First-principles data

| compound | symmetry | case | method | 600 K Seebeck coefficient when doped to 1e+18 carriers per cubic centimeter [μV K⁻¹] | 600 K Seebeck coefficient when doped to 1e+19 carriers per cubic centimeter [μV K⁻¹] | 600 K Seebeck coefficient when doped to 1e+20 carriers per cubic centimeter [μV K⁻¹] | 600 K Seebeck coefficient when doped to 1e+21 carriers per cubic centimeter [μV K⁻¹] |
|---|---|---|---|---|---|---|---|
| Cd(OH)Cl | P63mc | holes | r2SCAN + spin-orbit coupling | 836 | 638 | 439 | 241 |